First-principles data

- HgCd4F10 [R-3m]: HSE06 calculated Eg (direct) 4.08 eV, calculated band-gap energy (incl. SOC) 3.74 eV, calculated lowest direct energy gap with spin–orbit effects 3.74 eV
- KNa2P3O9 [P-1]: r2SCAN calculated Eg (direct) 6.05 eV
- K3PbCe2S6 [C2/m]: HSE06 calculated Eg (direct) 0.28 eV
- BaCe2NiS5 (barium cerium nickel sulfide) [I4/mcm]: HSE06 calculated Eg (direct) 2.24 eV
- Li2AgScF6 [R3]: HSE06 calculated Eg (direct) 5.56 eV, calculated band-gap energy (incl. SOC) 5.27 eV, calculated lowest direct energy gap with spin–orbit effects 5.43 eV
- Ba8Bi4OF2 [I4/mmm]: r2SCAN+rVV10 calculated Eg (direct) 0.52 eV, calculated band-gap energy (incl. SOC) 0.00 eV
- Ra2SrV2O8 (radium strontium vanadium oxide) [R3m]: HSE06 calculated Eg (direct) 5.36 eV, calculated band-gap energy (incl. SOC) 5.29 eV, calculated lowest direct energy gap with spin–orbit effects 5.33 eV
- NiIrF6 (nickel iridium fluoride) [R-3]: HSE06 calculated Eg (direct) 2.14 eV